First-principles data

r2SCAN with spin–orbit coupling predicts that BiInTeO6 (P-31c) has a valence-band spin splitting of 0.00 meV, a coefficient α of the SOC-induced valence-band spin splitting of 0.00 eV Å, a spin splitting of the conduction band of 0.00 meV and a conduction-band spin-splitting coefficient α of 0.00 eV Å.

r2SCAN with spin–orbit coupling predicts that PtSi₆₄ (R3̄m) has a valence-band spin splitting of 0.00 meV, a coefficient α of the SOC-induced valence-band spin splitting of 0.00 eV Å, a spin splitting of the conduction band of 0.00 meV and a conduction-band spin-splitting coefficient α of 0.00 eV Å.

r2SCAN with spin–orbit coupling gives Mg₃MoO₆ (R3) a valence-band spin splitting of 25 meV, a spin splitting of the conduction band of 5 meV and a conduction-band spin-splitting coefficient α of 0.09 eV Å.

r2SCAN with spin–orbit coupling predicts that BaCu6Ge2S8 (Pbcm) has a valence-band spin splitting of 0.00 meV, a coefficient α of the SOC-induced valence-band spin splitting of 0.00 eV Å, a spin splitting of the conduction band of 0.00 meV and a conduction-band spin-splitting coefficient α of 0.00 eV Å.

r2SCAN with spin–orbit coupling gives CsZnAcF₆ (Imma) a valence-band spin splitting of 0.00 meV, a coefficient α of the SOC-induced valence-band spin splitting of 0.00 eV Å, a spin splitting of the conduction band of 0.00 meV and a conduction-band spin-splitting coefficient α of 0.00 eV Å.

r2SCAN with spin–orbit coupling predicts that BiSnF₇ (P2₁/c) has a valence-band spin splitting of 0.00 meV, a coefficient α of the SOC-induced valence-band spin splitting of 0.00 eV Å, a spin splitting of the conduction band of 0.00 meV and a conduction-band spin-splitting coefficient α of 0.00 eV Å.

r2SCAN with spin–orbit coupling predicts that Ag₂ZnPdF₆ (P2₁/c) has a valence-band spin splitting of 0.00 meV, a coefficient α of the SOC-induced valence-band spin splitting of 0.00 eV Å, a spin splitting of the conduction band of 0.00 meV and a conduction-band spin-splitting coefficient α of 0.00 eV Å.

r2SCAN with spin–orbit coupling gives C₈HN₄O₂Rb (P2₁/c) a valence-band spin splitting of 0.00 meV, a coefficient α of the SOC-induced valence-band spin splitting of 0.00 eV Å, a spin splitting of the conduction band of 0.00 meV and a conduction-band spin-splitting coefficient α of 0.00 eV Å.

r2SCAN with spin–orbit coupling predicts that Rb₂TlScF₆ (R3̄) has a valence-band spin splitting of 0.00 meV, a coefficient α of the SOC-induced valence-band spin splitting of 0.00 eV Å, a spin splitting of the conduction band of 0.00 meV and a conduction-band spin-splitting coefficient α of 0.00 eV Å.

r2SCAN with spin–orbit coupling predicts that PdBr₃ (C2/c) has a valence-band spin splitting of 0.00 meV, a coefficient α of the SOC-induced valence-band spin splitting of 0.00 eV Å, a spin splitting of the conduction band of 0.00 meV and a conduction-band spin-splitting coefficient α of 0.00 eV Å.

r2SCAN with spin–orbit coupling gives Cs₃Na₂I₃Cl₂ (I4/mmm) a valence-band spin splitting of 0.00 meV, a coefficient α of the SOC-induced valence-band spin splitting of 0.00 eV Å, a spin splitting of the conduction band of 0.00 meV and a conduction-band spin-splitting coefficient α of 0.00 eV Å.

r2SCAN with spin–orbit coupling predicts that CsKTe5 (Cm) has a valence-band spin splitting of 0.00 meV, a coefficient α of the SOC-induced valence-band spin splitting of 0.12 eV Å and a spin splitting of the conduction band of 32 meV.

r2SCAN with spin–orbit coupling predicts that Cs4SrCd3F12 (Im-3m) has a valence-band spin splitting of 0.00 meV, a coefficient α of the SOC-induced valence-band spin splitting of 0.00 eV Å, a spin splitting of the conduction band of 0.00 meV and a conduction-band spin-splitting coefficient α of 0.00 eV Å.

r2SCAN with spin–orbit coupling gives LiCe₂Ag₃S₆ (C2/m) a valence-band spin splitting of 0.00 meV, a coefficient α of the SOC-induced valence-band spin splitting of 0.00 eV Å, a spin splitting of the conduction band of 0.00 meV and a conduction-band spin-splitting coefficient α of 0.00 eV Å.

r2SCAN with spin–orbit coupling gives KLi₂CuI₄ (I4̄2m) a valence-band spin splitting of 67 meV and a spin splitting of the conduction band of 0.00 meV.

r2SCAN with spin–orbit coupling predicts that KPb₂InCl₆ (R3) has a valence-band spin splitting of 0.00 meV, a spin splitting of the conduction band of 390 meV and a conduction-band spin-splitting coefficient α of 1.5 eV Å.